CaNiCuP2 (No. 129) by r²SCAN with the coupling to phonons → r2SCAN Sommerfeld coefficient 3.52 mJ/(mol K²)
ZnInGaGeAs4 (No. 82), start: r²SCAN, carriers: electrons by G0W0 from r²SCAN → electron effective mass m* from single-shot GW along the axis of smallest mass 0.05 mₑ, electron effective mass m* from one-shot GW along the axis of largest mass 0.05 mₑ, assured conduction-band density of states effective mass in the G0W0 approximation 0.05 mₑ, electron Fermi-surface complexity factor from one-shot GW 0.9, assured G₀W₀ conduction-band complexity factor 0.9
Cu3InO6 (No. 65) by r²SCAN+U → atomic volume 10.4 A^3/atom
Na12Sr2Ca(CN2)9 (No. 164) by r²SCAN (remark: without LO-TO splitting) → highest-frequency Γ mode without LO–TO splitting 2136 cm-1
Bi2O3 (bismuth oxide) (No. 12) by r²SCANh → theoretical smallest valence-to-conduction band separation at the same k-point 2.25 eV, bandgap calculated with spin–orbit coupling (SOC) 1.76 eV, theoretical density 9.78 g/cc, E_hull (compound itself excluded from the hull) 108 meV/atom; vs expt.: Bi2O3 (phase not stated): band gap 2.8 eV (n-type electrode), density 9.044 g/cm³ (from fused basic nitrate); Bi2O3 (β, tetragonal, P-421c): band gap 2.58 eV
TaNbMo2C2N2 (Pmm2) by r²SCAN → theoretical density 10.15 g/cc, E_hull (compound itself excluded from the hull) 28 meV/atom, N(EF) 0.15 per eV per atom
HfTaC2 (No. 166) by r²SCAN, with independent particles → Im(ñ) of the film at 193 nm 2.05, real part of the film's complex refractive index at 193 nm 2.24, film thickness required to reach an optical density of 3 at 193 nm 51 nm
Ti8C3N2 (No. 12) by r²SCAN → shear modulus 117 GPa, Young's modulus (Y) 288 GPa
NaRhGe2O6 (No. 162), temperature: 300 by Boltzmann equation in PET-MAD, on a structure that the potential relaxed and DFT didn't → proportion of heat-carrying phonon scattering due to 4-phonon interactions at 300 K (Peierls-Boltzmann equation, machine-learning force field) 12.6 %, MFP below which phonons contribute 50% of κ_lat at 300 K (ML potential, BTE) 10.4 nm, a-axis lattice thermal conductivity at 300 K (BTE, machine-learned potential) 7.67 W/m-K, BTE-calculated LTC along the b axis at 300 K using a machine-learning force field (MLFF) 7.67 W/m-K, MLIP-based BTE lattice thermal conductivity along c at 300 K 0.70 W/m-K
BiSnSe2(10-14) surface (No. 166) by r²SCAN+rVV10 → workfunction 3.88 eV
RbTaO3 (rubidium tantalate) (No. 148) by HSE → theoretical smallest valence-to-conduction band separation at the same k-point 6.07 eV, bandgap calculated with spin–orbit coupling (SOC) 6.06 eV, theoretical density 6.34 g/cc, E_hull (compound itself excluded from the hull) -18 meV/atom
TiCrOs6B16 (No. 187) by r²SCAN → heat of formation -0.34 eV atom⁻¹